Computed values

r²SCAN+U predicts that Ag2AlFeO4 (space group P-3m1, #164) (evaluated at temperature T = 600 K) has a lattice thermal conductivity of 11 W/(m K), an isotopically pure lattice thermal conductivity of 11 W/(m K), a lattice thermal conductivity in 100 nm grains of 8.3 W/(m K), a lattice thermal diffusivity of 3.3 mm²/s, an isochoric heat capacity of 3.29 MJ/(m³ K) and a heat capacity weighted anharmonic linewidth percent of frequency of 3.1.

r2SCAN meta-GGA predicts that alpha-N2SZr2 (evaluated at temperature T = 600 K) has a lattice thermal conductivity (a) of 9.1 W/(m K), a lattice thermal conductivity (b) of 9.1 W/(m K) and a lattice thermal conductivity (c) of 4.3 W/(m K).

r2SCAN meta-GGA gives KO12Sb3Zn4 (space group R3, #146) (evaluated at temperature T = 300 K) a lattice thermal conductivity (a) of 5.1 W/(m K), a lattice thermal conductivity (b) of 5.1 W/(m K) and a lattice thermal conductivity (c) of 5.8 W/(m K).

r2SCAN meta-GGA predicts that Cu2K2S4Th (space group C2/m, #12) (evaluated at temperature T = 300 K) has a lattice thermal conductivity (a) of 1.6 W/(m K), a lattice thermal conductivity (b) of 2.1 W/(m K) and a lattice thermal conductivity (c) of 1.0 W/(m K).

r2SCAN meta-GGA gives O6SnTeZn (space group P321, #150) (evaluated at temperature T = 600 K) a lattice thermal conductivity (a) of 2.9 W/(m K), a lattice thermal conductivity (b) of 2.9 W/(m K) and a lattice thermal conductivity (c) of 2.8 W/(m K).

r²SCAN+rVV10 predicts that hexagonal In2S4Zn (space group P-3m1, #164) (evaluated at temperature T = 300 K) has a lattice thermal conductivity (a) of 5.7 W/(m K), a lattice thermal conductivity (b) of 5.7 W/(m K) and a lattice thermal conductivity (c) of 0.82 W/(m K).

r2SCAN meta-GGA gives CuGaRhO4 (space group P4122) (at 600 K) a lattice thermal conductivity (a) of 2.7 W/(m K), a lattice thermal conductivity (b) of 2.7 W/(m K) and a lattice thermal conductivity (c) of 2.5 W/(m K).

r²SCAN+rVV10 gives Ni2P2S3Se3 (space group P1, #1) (evaluated at temperature T = 300 K) a lattice thermal conductivity of 6.8 W/(m K), an isotopically pure lattice thermal conductivity of 6.8 W/(m K), a lattice thermal conductivity in 100 nm grains of 3.6 W/(m K), a lattice thermal diffusivity of 3.7 mm²/s, an isochoric heat capacity of 1.83 MJ/(m³ K) and a heat capacity weighted anharmonic linewidth percent of frequency of 1.3.

r2SCAN meta-GGA predicts that dolomite-type B2BaO6Sn (evaluated at temperature T = 600 K) has a lattice thermal conductivity of 2.1 W/(m K), an isotopically pure lattice thermal conductivity of 2.1 W/(m K), a lattice thermal conductivity in 100 nm grains of 1.8 W/(m K), a lattice thermal diffusivity of 0.78 mm²/s, an isochoric heat capacity of 2.73 MJ/(m³ K) and a heat capacity weighted anharmonic linewidth percent of frequency of 5.0.

r2SCAN meta-GGA gives BiCuS (space group P1, #1) (evaluated at temperature T = 300 K) a lattice thermal conductivity of 0.91 W/(m K), an isotopically pure lattice thermal conductivity of 0.92 W/(m K), a lattice thermal conductivity in 100 nm grains of 0.83 W/(m K), a lattice thermal diffusivity of 0.56 mm²/s, an isochoric heat capacity of 1.64 MJ/(m³ K) and a heat capacity weighted anharmonic linewidth percent of frequency of 5.6.

r²SCAN+U gives CaW2O6 (space group C2/m) (at 600 K) a lattice thermal conductivity (a) of 3.6 W/(m K), a lattice thermal conductivity (b) of 3.8 W/(m K) and a lattice thermal conductivity (c) of 1.9 W/(m K).

r²SCAN+rVV10 predicts that Ba2SeS (space group R-3m) (at 600 K) has a lattice thermal conductivity (a) of 2.4 W/(m K), a lattice thermal conductivity (b) of 2.4 W/(m K) and a lattice thermal conductivity (c) of 2.6 W/(m K).